Sr$_{3}$Sc$_{2}$O$_{5}$I$_{2}$ in Cmmm, no. 65 by DD-r²SCANH with spin-orbit coupling => theoretical electronic band gap 6.33 eV
NbPd3In2 in P4/mmm by r²SCAN, from the optical spectrum => Drude plasma energy ħω_p 5.86 eV
HfCuSiAs in P4/nmm, no. 129 by r2SCAN => ρ$_{calc}$ 9.03 g/cm³, energy relative to the most stable decomposition products 12 meV per atom, cohesive energy per atom 5.04 eV atom⁻¹, N(E$_{F}$) 0.15 per eV per atom
CsYO$_{2}$ in R-3m, no. 166, carriers: electrons by full matrix elements in PBEsol, on HSE06's bands => electron mobility μ$_{e}$ (full matrix elements) 65 cm² V⁻¹ s⁻¹